Calculated properties

Compound & Case & Method & Shortest H–Rh bond length between adsorbate and surface [Å] \\
\hline
H adatom on Rh(111) at an initial EtCp coverage of 2.5 nm⁻² & simulation cell of 1.57 nm² in the surface plane & rev-vdW-DF2 & 1.82 \\